Computed values

CdMg₂STe₂ (C222, no. 21) was studied in DFT-HSE06, where its calculated smallest valence-to-conduction band gap at the same k-point equals 1.434 eV and its directionally averaged hole effective mass (harmonic mean) equals 0.446 m_e.
AlBiO₄ (Cmcm, no. 63) was studied in SCAN0, where its calculated smallest valence-to-conduction band gap at the same k-point equals 2.873 eV.
In₂CdF₄ (I4/mmm, no. 139) (+3.6% (001) biaxial strain, out-of-plane dimension fixed) was studied in PBEsol0, where its calculated smallest valence-to-conduction band gap at the same k-point equals 2.700 eV.
Al₃B₂As₅ (R3m, no. 160) (biaxial ε_∥ = -1.2%, (101̄0) plane) was studied in DFT-HSE06, where its calculated smallest valence-to-conduction band gap at the same k-point equals 1.148 eV, its E_strained − E_unstrained equals 3.683 meV atom⁻¹ and its avg. in-plane stress (+ = tension) equals -2.611 GPa.
Ba2AuN (R-3m) was studied in DFT (LDA), where its calculated smallest valence-to-conduction band gap at the same k-point equals 0.439 eV.
Within DFT-PBEsol, BeHg₃Te₄ (P4̄3m, no. 215) is found to have a calculated smallest valence-to-conduction band gap at the same k-point of 0.169 eV.
Within sX-LDA, H (hydrogen) (P6₃/mmc, no. 194) (1 GPa) is found to have a calculated smallest valence-to-conduction band gap at the same k-point of 8.473 eV. Experiment gives H2 (solid, P63/mmc) at ambient pressure an optical gap of 11.1 eV (solid hydrogen, absorption edge, approximate).
CaO (calcium oxide) (Cmcm, no. 63) was studied in OFR2, where its calculated smallest valence-to-conduction band gap at the same k-point equals 3.477 eV. In experiments on CaO (phase not stated), the smallest direct gap is 6.93 eV (85 K, from exciton states).
YAgO₂ (P6₃/mmc, no. 194) (12 GPa) was studied in mBJ, where its calculated smallest valence-to-conduction band gap at the same k-point equals 3.930 eV.
Ca₄AsP₁₁ (P1, no. 1) was studied in QSGW, where its calculated smallest valence-to-conduction band gap at the same k-point equals 2.247 eV.
Within DFT-PBEsol, Hf₂N₂S (Immm, no. 71) is found to have a calculated smallest valence-to-conduction band gap at the same k-point of 2.098 eV.
Within r2SCANh, MgHgSi2P4 (I-4) is found to have a calculated smallest valence-to-conduction band gap at the same k-point of 2.300 eV.
Within LAK, GeSi5 (Imm2) (on the lattice of SnSi5) is found to have a calculated smallest valence-to-conduction band gap at the same k-point of 1.753 eV.
Within DFT-HSE06, Ca2AuBi (Fm-3m) (-2.25% biaxial strain in the (001) plane) (remark: doubtful: the gap is so narrow that the bands may be crossed or inverted) is found to have a calculated smallest valence-to-conduction band gap at the same k-point of 0.038 eV.
RbNaMgO₂ (C2/c, no. 15) (biaxial ε_∥ = +3%, (001) plane) was studied in B3LYP, where its calculated smallest valence-to-conduction band gap at the same k-point equals 4.289 eV, its E_strained − E_unstrained equals 7.610 meV atom⁻¹ and its avg. in-plane stress (+ = tension) equals 2.523 GPa.
MgPb₃S₂Se₂ (Pmm2, no. 25) was studied in DFT-r2SCAN, where its calculated smallest valence-to-conduction band gap at the same k-point equals 0.551 eV.